{"compound": "Zr2Ti3N5", "space_group": "C2/m", "system": "-1.5% biaxial strain in the (001) plane", "method": "PET-OMAD-S (machine-learned potential)", "energy relative to the unstrained structure [meV/atom]": 7.108, "⟨σ_∥⟩ (tension positive) [GPa]": -7.512}
{"compound": "trigonal Cd2 Cl6 Zn1", "space_group": "P-3m1", "system": "[11-20] axis strained uniaxially by +3%", "method": "r²SCAN+D3(BJ)", "energy relative to the unstrained structure [meV/atom]": 2.258, "longitudinal stress in uniaxial tension (+) or compression (−) [GPa]": 1.111}
{"compound": "monoclinic hafnium titanate", "space_group": "C2/m", "system": "(010) in-plane biaxial strain of +1%", "method": "r²SCAN+D3(BJ)-ATM", "energy relative to the unstrained structure [meV/atom]": 2.824, "⟨σ_∥⟩ (tension positive) [GPa]": 3.453}
{"compound": "trigonal Au1 Cd1 Sn2", "space_group": "P-3m1", "system": "+3% biaxial strain parallel to (10-10), zero out-of-plane strain", "method": "GGA-PBEsol", "remark": "doubtful", "energy relative to the unstrained structure [meV/atom]": 16.79}